[r²SCAN] YZrNi2 [Amm2]: Y 4d PDOS per atom integrated over occupied states = 2.3, EF-referenced center of mass of the occupied Y 4d partial DOS = -2.20 eV, Zr 4d PDOS per atom integrated over occupied states = 3.1, EF-referenced center of mass of the occupied Zr 4d partial DOS = -2.10 eV, Ni 3d PDOS per atom integrated over occupied states = 8.8, EF-referenced center of mass of the occupied Ni 3d partial DOS = -2.10 eV
[r²SCAN+rVV10] Cd1 Mg2 Se2 Te1 [Cmc21, No. 36]: mean Bader charge on magnesium atoms = 1.64 e, mean Bader charge on cadmium atoms = 0.73 e, mean Bader charge on tellurium atoms = -1.10 e, mean Bader charge on selenium atoms = -1.45 e
[r²SCAN] La2AgAu3Ge4 [P-4m2]: ε2^inter(0.5 eV) = 71, ε2^inter(0.75 eV) = 41, ε2^inter(1 eV) = 29, ε2^inter(1.25 eV) = 19, ε2^inter(1.5 eV) = 18, ε2^inter(2 eV) = 20
[HSE06] Cs2 Mg2 Sn1 Te4 [C2/m, No. 12]: theoretical minimum vertical gap between the valence and conduction bands = 1.97 eV, bandgap calculated with spin–orbit coupling (SOC) = 1.69 eV, theoretical minimum direct band gap with spin-orbit coupling = 1.92 eV
[r²SCAN] Cu4Au3Zn [Immm]: closest Cu–Cu contact distance = 2.54 Å, nearest-neighbour Cu–Au distance = 2.64 Å, nearest-neighbour Au–Zn distance = 2.67 Å
[r²SCAN] Ti3FeRh2 [Cmmm]: volume-normalised absorption cross-section of a small spherical particle in water over 400–700 nm = 12 μm²/μm³, volume-normalised absorption cross-section of a small spherical particle in water over 700–1350 nm = 5.3 μm²/μm³
[r²SCAN] Bi1 C2 O6 Tl1 [C2/c, No. 15]: principal component of the electric field gradient at the thallium site = -6.19 ×10²¹ V/m², quadrupole asymmetry parameter for thallium = 0.14, principal component of the electric field gradient at the bismuth site = 19.8 ×10²¹ V/m², quadrupole asymmetry parameter for bismuth = 0.51, absolute value of the nuclear quadrupole coupling constant of bismuth = 202 MHz, highest nuclear quadrupole resonance frequency of bismuth = 33.0 MHz
[r²SCAN] Fe1 Ga2 Sc1 [Pnma, No. 62]: density of states at the Fermi level = 0.42 per eV per atom
[r²SCAN+rVV10] 1T-VS2 [P-3m1]: local magnetic moment on V = 1.04 μB, local magnetic moment on S = -0.10 μB
[r²SCAN] Ba2LuO3Br [P4/nmm]: principal component of the electric field gradient at the lutetium site = 26.6 ×10²¹ V/m², quadrupole asymmetry parameter for lutetium = 0.00, absolute value of the nuclear quadrupole coupling constant of lutetium = 2245 MHz, highest nuclear quadrupole resonance frequency of lutetium = 481 MHz, principal component of the electric field gradient at the bromine site = 3.54 ×10²¹ V/m², quadrupole asymmetry parameter for bromine = 0.00
[r²SCAN] Sn1 Sr2 Zn2 [C2/m, No. 12]: mean Bader basin volume V_Bader of Sr = 22.2 Å³, mean Bader basin volume V_Bader of Zn = 29.9 Å³, mean Bader basin volume V_Bader of Sn = 37.8 Å³
[r²SCAN] MgPt2Al2 [Pmmn]: Drude plasma energy ħΩ_p = 5.78 eV, rms Fermi velocity ⟨v_F²⟩^(1/2) = 6.98 ×10⁵ m/s, electrical resistivity times electron MFP = 11.3 ×10⁻¹⁶ Ω m², lowest plasma frequency ωp = 5.15 eV, maximum Drude plasma frequency = 6.26 eV, ρ0λ along the best axis = 9.64 ×10⁻¹⁶ Ω m²